DFT results

formula	space group	case	theory	remark	computed electronic band gap [eV]
NbRuFeIn	F-43m, cubic	(001) plane strained biaxially by -1.5%	LAK	-	0.42
LiOsAs2O6	R3, rhombohedral	-	HSE	-	2.12
CsRb3P2Br10	Pmm2, orthorhombic	-	HSE	-	3.22
CuSc2AlO5	P3m1, trigonal	lattice fixed to that of CuGa2AlO5	BEEF-vdW	doubtful: it relaxed to a cell whose proportions differ from the given one's by over 8%	0.08
C2H4N4	Cc, monoclinic	-	HSE06+D3(BJ)	-	6.52
LaCu2BiO2Te2	Cmm2, orthorhombic	-	M05	-	2.04
Al2Ni	I4/mcm, tetragonal	-	GGA-PBEsol	-	0.00
BeZnTe2	P-4m2, tetragonal	(001) plane strained biaxially by -0.75%	WC	-	1.54
Cr2TiTe2Se2	Cm, monoclinic	under uniaxial strain of -1% in the [100] direction	SOGGA11	-	0.00
Fe7Pt3PdNi3	P4mm, tetragonal	-	rev-vdW-DF2	-	0.00
Ti2Ru7	Fmmm, orthorhombic	lattice fixed to that of Ti2Al7	r²SCAN	-	0.00
Gd2CN2O2	P-3m1	+1.6% biaxial strain in the (0001) plane, other dimensions held	r²SCAN	-	3.82